## LuGdO3 [Ia-3, cubic], randomly substituted solid solution
HSE results
computed bandgap: 5.2 eV

## Sn0.733La0.267Te [Fm-3m, cubic], randomly substituted solid solution
HSE results
remark: The cell didn't keep the structure that is given, since its atoms moved up to 1.9 Å from their sites, so its values are those of a distorted form
computed bandgap: 0.7 eV

## CaCo0.25Mg0.75Si2O6 [C2/c], random alloy
HSE results
computed bandgap: 4.8 eV

## Ga1.5Sc0.5O3 [C2/m, monoclinic], randomly substituted solid solution
HSE results
computed bandgap: 4.6 eV